Calculated properties

DFT-r2SCAN gives CuHg2InTe4 (Cm) (+3.6% biaxial strain in the (010) plane) (remark: without LO-TO splitting) a maximum zone-center phonon frequency (no LO-TO splitting) of 158 cm⁻¹. DFT-r2SCAN gives the Ru-Cu-Zn-Cd compound Ru2Cu2Zn3Cd (Fmmm) (remark: without LO-TO splitting) a maximum zone-center phonon frequency (no LO-TO splitting) of 286 cm⁻¹. DFT-HSE06 gives the Nb-Ru-Ni-Al compound NbRuNiAl (I-4m2) (at p = 4 GPa) (remark: without LO-TO splitting) a maximum zone-center phonon frequency (no LO-TO splitting) of 352 cm⁻¹. DFT-PBEsol gives the Ti-Cu-Al compound TiCuAl6 (Cmmm) (remark: without LO-TO splitting) a maximum zone-center phonon frequency (no LO-TO splitting) of 344 cm⁻¹. rVV10 predicts that PtSnS2Te2 (P3m1) (+2% biaxial (0001) strain at constant perpendicular cell length) (remark: doubtful: it relaxed to a cell whose proportions differ from the given one's by over 8%; without LO-TO splitting) has a maximum zone-center phonon frequency (no LO-TO splitting) of 242 cm⁻¹. DFT-r2SCAN predicts that BaPbLu4O8 (Amm2) (remark: without LO-TO splitting) has a maximum zone-center phonon frequency (no LO-TO splitting) of 582 cm⁻¹. DFT-r2SCAN predicts that Ba3SrO4 (barium strontium oxide) (Cmmm) (remark: without LO-TO splitting) has a maximum zone-center phonon frequency (no LO-TO splitting) of 417 cm⁻¹. r²SCAN+D3(BJ) predicts that W2NbS4Te2 (Cm) (at p = 3 GPa) (remark: without LO-TO splitting) has a maximum zone-center phonon frequency (no LO-TO splitting) of 404 cm⁻¹. DFT-PBEsol predicts that PbHg4S5 (lead mercury sulfide) (Imm2) (remark: without LO-TO splitting) has a maximum zone-center phonon frequency (no LO-TO splitting) of 268 cm⁻¹. DFT-r2SCAN predicts that ZnMg4S2Te3 (R3m) (remark: without LO-TO splitting) has a maximum zone-center phonon frequency (no LO-TO splitting) of 372 cm⁻¹. EAM (force field) predicts that the W-Ni-Al compound W2NiAl3 (R-3m) (ε_[0001] = -4.5%, uniaxial) (remark: doubtful: it relaxed to a cell whose proportions differ from the given one's by over 8%; without LO-TO splitting) has a maximum zone-center phonon frequency (no LO-TO splitting) of 464 cm⁻¹. DFT-PBEsol gives KF2 (R-3m) (remark: without LO-TO splitting) a maximum zone-center phonon frequency (no LO-TO splitting) of 543 cm⁻¹.